First-principles data

splitting of adsorbed SiH$_3$N(C(CH$_3$)(NCH$_3$))(CH$_3$) into surface-bound SiH$_3$ and N,N'-dimethylacetamidinate fragments on the (0001) face of cobalt, Me-amd: N,N'-dimethylacetamidinate
functional: optB88-vdW//rev-vdW-DF2
remark: the same calculation in rev-vdW-DF2 missed its lab check; it probably has a faster way to split; only an estimate, as no saddle converged; a reactant or product has no intact minimum
E$_{TS}$ relative to the gas-phase reactant: -0.42 eV

gas-phase dissociation GaCl2(SMe)⁺ → GaCl2 + SMe⁺ (rearranged)
functional: ωB97M-V//ωB97X-D3(BJ)
remark: not checked against measurements
reaction energy for dissociation at 0 K: 1.71 eV

an N dangling bond (backed by two Si) near the interface of Si3N4 on Si(001), 0.0 Å into the Si from interface 2, total charge -1, reaction: N-H + H in a bond of the channel → bare N + H2
functional: r2SCAN + harmonic transition-state theory
remark: one path at one site in one model; the bonds that change differ from those named; only H's modes are counted, with one too many at the saddle; no tunnelling; not checked against measurements
deuterium kinetic isotope effect (k$_H$/k$_D$) on the forward rate constant at 125 °C: 1.9
deuterium kinetic isotope effect (k$_H$/k$_D$) on the forward rate constant at 400 °C: 1.3

nickel silicide (Ni$_3$Si) (Pm$\bar{3}$m), vacancy-mediated Co diffusion, replacing nickel, with a nickel-site vacancy as its partner
functional: optB86b-vdW on r2SCAN geometries
local magnetic moment on Co in the most stable configuration: 0 μB

boron diffusion along the Σ5 (310)[001] symmetric tilt grain boundary in fcc copper
functional: r²SCAN
remark: this method missed its lab check
energy of the segregated solute minus that at its most stable site in bulk Cu: -1.65 eV

α-cristobalite SiO2(101) with 4.9 single silanols per nm², band of the O-H stretch of weakly hydrogen-bonded OH bonded to Si (the higher in wavenumber of 2 such; 2 modes per cell) at the reacting site before the step O-H* + HfCp(NMe2)3 → O-Hf(NMe2)3* + CpH, 1.6 nm² cell
functional: GGA-PBEsol
remark: not checked against measurements; rough, from few k-points
infrared intensity per cell, sum of the two in-plane polarizations: 790 km/mol

the reaction Ir(CH2CHCH2)(CO)3(g) + 1/3 NH3(g) → Ir(s) + 3/2 C2H2(g) + 3 CO(g) + 3/2 H2(g) + 1/6 N2(g)
functional: optB88-vdW//rev-vdW-DF2
remark: this method missed its lab check, putting depositions too far uphill
ΔE$_{el}$ for the reaction: 5.41 eV
reaction Gibbs energy at 200 °C with all gaseous species at partial pressures of 1 bar: 1.64 eV
reaction Gibbs energy at 300 °C with all gaseous species at partial pressures of 1 bar: 0.97 eV
reaction Gibbs energy at 400 °C with all gaseous species at partial pressures of 1 bar: 0.31 eV

rhombohedral perovskite LaAlO$_3$, Hf–vacancy defect pair ($\mathrm{Hf_{Al}}$–$\mathrm{V_{La}}$), charge -2, atom: O with 2 Al at 1.87 to 1.88 Å and 3 La at 2.59 to 2.66 Å, 2.7 Å from the defect
functional: r2SCAN ΔSCF
remark: such values missed their lab check
ΔE$_B$(O 1s) relative to the perfect crystal: -0.51 eV
initial-state contribution to the O 1s core-level shift relative to the perfect crystal: -0.59 eV
final-state term of the O 1s CLS (referenced to the defect-free bulk): 0.08 eV